First-principles data

When the (010) GaIn₄PAs₄ surface (space group Imm2, #44) (8.4 Å thick) is calculated with GGA-PBEsol, the γ_surf is 0.58 J/m^2.
When Li substituting for Mg in SrMgF4 (space group Cmc21) (1 in 4) is calculated with GGA-PBE, the computed widest DOS gap near the Fermi level EF is 6.787 eV and the computed gap between the highest occupied and lowest unoccupied levels is 0.000 eV.
We ran BLYP on the (110) AlGaN₂ surface (space group P4/mmm, #123) (10.3 Å thick) and found that its CBM depth below vacuum is 3.42 eV.
When the (10-11) surface of Sc2O3 (space group R-3c) (8.8 Å film) is calculated with GGA-PBEsol, the computed Eg is 3.53 eV. In experiments on bulk Sc2O3 (cubic, Ia-3), the band gap is 6.0 eV.